Simulation summary

Crystal; Case; Theory; Remark; Result
clean Ru(0001) surface; "HfCl4 adsorbed on a full inhibitor layer of pyridine (bound by pyridine → pyridine*; 2.5 per nm²), 10 Pa gas pressure, 1.57 nm² cell"; transition-state theory on rev-vdW-DF2//r2SCAN+rVV10; "not checked against measurements; the inhibitors move aside, over an unknown barrier; with estimated vibrations"; log10 of the equilibrium fractional coverage by the intact molecule, ignoring reactions (250 °C) -4.5
methylated amorphous SiO2 (a model of SiOCH), with 2.8 Si-CH3 and 1.4 OH per nm², carrying the product of O-H* + Ru(dmbd)(CO)3 → O-Ru(CO)3(dmbd·H)*; H2 adsorbed, 10 Pa gas pressure, 1.45 nm² cell; transition-state theory on r2SCAN+rVV10; "not checked against measurements; one patch of a glass that a learned potential made; the slab may have a lower form"; log10 of the equilibrium fractional coverage by the intact molecule, ignoring reactions (250 °C) -7.6
amorphous HfO2 surface with an OH density of 6.7 nm⁻²; "(cyclopentadienyl)tris(dimethylamido)hafnium adsorbed on a full inhibitor layer of 2,2,6,6-tetramethyl-3,5-heptanedione (enol) (bound by Hthd + OH* → C11H19O2* + H2O; 1.7 per nm²), 10 Pa gas pressure, 1.19 nm² cell"; transition-state theory on rev-vdW-DF2//r2SCAN+rVV10; "not checked against measurements; one patch of a glass that a learned potential made; with estimated vibrations"; log10 of the equilibrium fractional coverage by the intact molecule, ignoring reactions (250 °C) -9.6
non-crystalline Si3N4 with 4.3 surface NH2 and 4.3 surface NH per square nanometer; "MoO2Cl2 adsorbed on a full inhibitor layer of CF3C2H4SH (bound by CF3C2H4SH + NH2* → C3H4SF3* + NH3; 3.4 per nm²), less one molecule per cell,, 10 Pa gas pressure, 1.16 nm² cell"; transition-state theory on HSE06-D3(BJ)//r2SCAN+rVV10; "not checked against measurements; one patch of a glass that a learned potential made; the reference layer relaxed to a lower form; the slab has a lower form; with estimated vibrations"; log10 of the equilibrium fractional coverage by the intact molecule, ignoring reactions (400 °C) -7.1
bare W(110); "methoxo(methyl)bis(methylcyclopentadienyl)hafnium adsorbed on a full inhibitor layer of butylphosphonic acid (bound by BuPO3H2 → PC4H10O3* + ½ H2; 5.4 per nm²), 1.48 nm² cell, gas at 10 Pa"; transition-state theory on optB88-vdW//r2SCAN+rVV10; "not checked against measurements; with estimated vibrations"; log10 of the equilibrium fractional coverage by the intact molecule, ignoring reactions (250 °C) -7.9
bare TiN(100) slab; "bis(cyclopentadienyl)ruthenium adsorbed on a full inhibitor layer of butylphosphonic acid (bound by BuPO3H2 → PC4H10O3* + ½ H2; 5.6 per nm²), less one molecule per cell,, 10 Pa gas pressure, 1.78 nm² cell"; transition-state theory on optB88-vdW//r2SCAN+rVV10; "not checked against measurements; with estimated vibrations"; log10 of the equilibrium fractional coverage by the intact molecule, ignoring reactions (250 °C) -5.1
clean Cu(111) surface; "tetrakis(dimethylamido)hafnium adsorbed on a full inhibitor layer of diethyl sulfide (bound by Et2S → C4H9S* + ½ H2; 2.7 per nm²), 10 Pa gas pressure, 1.48 nm² cell"; transition-state theory on optB88-vdW//r2SCAN+rVV10; "not checked against measurements; with estimated vibrations"; log10 of the equilibrium fractional coverage by the intact molecule, ignoring reactions (250 °C) -7.1
clean Co(0001) surface; pentakis(dimethylamido)tantalum adsorbed, 10 Pa gas pressure, 0.84 nm² cell; transition-state theory on r2SCAN+rVV10; crowded by its periodic images; log10 of the equilibrium fractional coverage by the intact molecule, ignoring reactions (250 °C) -1.2